Ba2HfO4 (space group I4/mmm, #139) | r²SCAN | B0: 120 GPa
Rh3In3Sn (space group R-3m) | r²SCAN | volume: 18.5 Å³/atom
Cs2TlVI6 (space group C2/m, #12) | r²SCAN+U+rVV10 shifted to the HSE06 gap | computed absorption onset relative to the band gap: 0.01 eV | absorption threshold for vertical transitions at α = 10 μm⁻¹: 2.87 eV | α_dir(589 nm): 0.84 per μm | ideal PCE at 0.5 μm absorber thickness (direct transitions only): 23.4 %
TiV5Au2 (space group P-4m2) | r²SCAN | net magnetization: 0.00 Bohr magnetons per atom
Nd2Mo4O15 (space group P-1, #2) | r²SCAN (remark: 4f levels left out) | ΔE_hull: 11 meV per atom | ρ: 4.67 g/cc
PtIn8O8 (space group Fm-3m, #225) | r²SCAN | B0: 132 GPa
C12H11FeNO5S (space group P-1, #2) | HSE06 | computed energy gap: 3.90 eV
Ta3Cr (space group Immm, #71) | r²SCAN | ε2^inter(3 eV): 19 | ε2^inter(5 eV): 14
Mn2PdAu5 (space group Pbam, #55) | r²SCAN | electric field gradient Vzz at Mn: -0.27 ×10²¹ V/m² | η of the EFG at Mn: 0.31 | Mn quadrupolar coupling constant CQ (absolute value): 2.15 MHz | max. NQR freq. (Mn): 0.634 MHz | electric field gradient Vzz at Pd: -3.39 ×10²¹ V/m² | η of the EFG at Pd: 0.02
SrRh4Si4 (space group P42/nmc, #137) | r²SCAN | density of states at the Fermi energy: 0.43 per eV per atom
UZrS3 (space group Pnma, #62) | r²SCAN | magnitude of the U spin magnetic moment with spin-orbit coupling: 2.22 μB
Ba2Fe(HP2O7)(P2O7) (space group P1, #1) | r²SCAN+U | net magnetization: 0.23 Bohr magnetons per atom
CoNiGe (space group Pnma, #62) | r²SCAN | relative change in magnetic moment per unit volumetric strain, (dM/M)/(dV/V): 2.59 | bulk modulus −V(∂P/∂V): 181 GPa
Tl2Cu(SO4)2·6H2O (space group P21/c) | r²SCAN+U | computed energy gap: 2.68 eV
palladium dioxide (PdO2) (space group R-3m, #166) | r²SCAN+rVV10 | per-atom electron population of the occupied Pd(4d) states: 7.9 | palladium 4d band centre (filled states only, valence band top at zero): -3.73 eV | per-atom electron population of the occupied O(2p) states: 4.7 | oxygen 2p band centre (filled states only, valence band top at zero): -3.39 eV
Cu3TeS (space group P21/m, #11) | r²SCAN+rVV10 | ε2^inter(0.5 eV): 33 | ε2^inter(0.75 eV): 20 | ε2^inter(1 eV): 8.5 | ε2^inter(1.25 eV): 4.5 | ε2^inter(1.5 eV): 3.8 | ε2^inter(2 eV): 2.3